Compound & Symmetry & Case & Theory & Result \\
\hline
KBaCaYTe$_4$ & P2/m & - & HSE06 & computed band gap 2.09 eV \\
BaSrMg$_4$Mn$_2$Rh$_3$Pd$_4$(0 0 1) surface & Cm & - & r2SCAN+rVV10 & surface energy 0.30 J/m2 \\
Ba$_3$ZnO$_4$ & Cmm2 & - & r²SCAN & net moment 0.00 μB/atom \\
ordered Ga$_{0.4}$Al$_{0.6}$Sb & Imm2 & - & r2SCAN+rVV10 & volume 28.9 Å³/atom \\
ZnGa$_2$SiAs$_4$(1 0 1) surface & P$\bar{4}$2m & - & r2SCAN+rVV10 & surface energy 1.03 J/m2 \\
Ta$_2$SnC & P6$_3$/mmc & - & r²SCAN & volume 15.7 Å³/atom \\
Ba2Y2Sc6In4O3 & I4/mmm & - & r²SCAN & shear modulus 36 GPa; Young's modulus 88 GPa \\
minrecordite CaZn(CO$_3$)$_2$ & - & - & HSE06 & computed least direct gap 7.12 eV \\
Sb$_3$AsS$_4$Br$_3$Cl & P1 & - & r²SCAN & volume 28.6 Å³/atom \\
CaBi2O6 & P-31m & (0001) surface, on: anion & r²SCAN & adsorption energy of H on an anion -1.08 eV \\
η-carbide-type Ti$_4$Ir$_2$O & - & treated as non-magnetic & r²SCAN & volume 14.0 Å³/atom \\
Ti$_2$Be$_2$C$_3$ & R$\bar{3}$m & - & r²SCAN & energy of formation -0.68 eV/atom \\